Calculated properties

BGaSb2 (space group R3m) was studied in DFT-PBE, where its energy of formation equals 0.3 eV/atom. B3NP2 (space group Imm2) was studied in PET-OMAD-S (machine-learned potential), where its energy of formation equals -0.4 eV/atom. Within revPBE, CuPt-type In0.5Ga0.5P (remark: doubtful: it includes the strain energy of another functional's geometry) is found to have an energy of formation of -0.3 eV/atom. Within DFT-PBEsol, C2SiTi (space group P3m1) (P3m1 site ordering, fraction of unlike pairs = 12%) (remark: doubtful: it includes the strain energy of another functional's geometry) is found to have an energy of formation of -0.1 eV/atom. ordered Sc0.5In0.5N (space group I41/amd) was studied in r2SCAN+rVV10 (remark: doubtful: it includes the strain energy of another functional's geometry), where its energy of formation equals -1.1 eV/atom. ordered In0.75Ga0.25Te0.5Se0.5 (space group P3m1) was studied in PET-OMAD-S+D3(BJ) (machine-learned potential), where its energy of formation equals -0.3 eV/atom. Within vdW-DF-cx, MnFe7B4 (space group Cmm2) (remark: doubtful: it includes the strain energy of another functional's geometry) is found to have an energy of formation of -0.4 eV/atom. LaYO3 (space group R-3c) was studied in MACE-MPA-0 (machine-learned potential), where its energy of formation equals -3.6 eV/atom.